Simulation summary

Formula  System  Method  Outgoing polar angle θ_out of HfFO2 at the point of escape [degrees]  Lateral KE of the ejected HfFO2 as it comes clear [eV]  E_kin (rot. + vib.) of the outgoing HfFO2 as it escapes the surface [eV]  Kinetic energy Ek of the slab as the HfFO2 comes free of the surface [eV]  Greatest atomic displacement in the substrate at the instant the recoiling HfFO2 escapes [angstrom]
m-HfO2(001), bare and reconstructed, then with O replaced by 2 F at 0.9 per nm²  recoil ejection of HfF from the surface, kick along the outward normal to the group HfF as a whole with ligands that it shared with its neighbours, which has 5 Hf-O and 1 F-Hf bonds to the surface and whose Hf lies 1.20 Å below the highest atom, 1.06 nm² cell at 0 K, one trajectory after a recoil of 18.98 eV  r2SCAN molecular dynamics  36  0.76  1.31  1.63  1.13